HSE06 run on BaRhPdSb2 in P4/nmm, (100) surface, 7.0 Å film finished: WF = 3.6 eV
PBEsol run on CsBeBr3 in Cmc21, (010) face, slab thickness = 21.4 Å finished: surface energy per unit area = 0.1 J/m²
LDA run on CaSb in P63/mmc, neutral Sb vacancy, 32-atom cell finished: computed energy separation between the highest filled and lowest empty states = 0.000 eV
PBEsol run on MoAl5 in R-3c, substitutional Pt on the Mo site (PtMo), substituted fraction x = 1/8 finished: energy of substitution = 0.3 eV
MS-PBEl run on MoMnGaC in P63mc, neutral Mo vacancy (VMo), simulation box of 32 atoms finished: D(E) averaged from about 0.4 eV below to about 0.4 eV above E_F = 0.407 states/eV per atom, spin polarization near E_F = -36.63 %, total magnetic moment per cell = 17.46 Bohr magnetons, largest local spin magnetic moment μ_spin = 2.616 Bohr magnetons
MS1 run on Ga4Al2N3As2P in R3 (remark: doubtful: it includes the strain energy of another functional's geometry) finished: E_f = -0.3 eV/atom
GW (G₀W₀@r2SCAN) run on SrO2 in Cmcm, (100) surface, 5.2 Å film (remark: doubtful) finished: computed energy band gap = 5.5 eV
r2SCAN+D3(BJ) run on ZrTi3Se12 in Cm finished: ZrSe3–TiSe3 mixing energy (P21/m endmembers as reference) = 8.526 meV atom⁻¹
r²SCAN run on Pb2CdSe3 in P-3m1, (10-10) surface, 14.6 Å film finished: IP = 5.0 eV
PBEsol run on TiS in P-6m2, substitutional P on the S site (PS), substituted fraction x = 1/27 finished: energy of substitution = 1.0 eV
LDA run on WIr in P4/mmm, (110) face, slab thickness = 5.8 Å (remark: doubtful: it includes the strain energy of another functional's geometry) finished: surface energy per unit area = 4.0 J/m²
PBEsol run on AuGeP2 in I-42d, (110) face, slab thickness = 3.9 Å finished: D(E) averaged from about 0.2 eV below to about 0.2 eV above E_F = 0.649 states/eV per atom